First-principles data

Q: What does AM05 give for Ir substituting for Si in alpha-cristobalite SiO2 in P41212 (1 in 8) (remark: doubtful)?
A: The calculated largest eigenvalue gap in the neighborhood of the Fermi level is 2.719 eV.
In the lab, undoped SiO2 (quartz, P3121) shows a band gap of 9.0 eV (approximate).